Crystal & Symmetry & Theory & Volume per atom [A^3/atom] \\
\hline
triclinic RuV$_{2}$O$_{5}$ & P$\bar{1}$ & HSE & 10.0 \\
monoclinic MgMnScO$_{4}$ & C2/c & r2SCAN+U & 11.4 \\